First-principles data

We ran HSE06-D3(BJ) on r2SCAN+rVV10 geometries on one HF molecule on free-standing monolayer h-BN with a triangular 16-atom hole (ten B and six N) whose 12 rim atoms are replaced by O (relaxed defect has out-of-plane asymmetry, one face labeled upper, at the transition state for passing through it) and found that its calculated gap between the filled and empty levels at Γ (in a periodic sheet of 112 atoms) is 6.04 eV.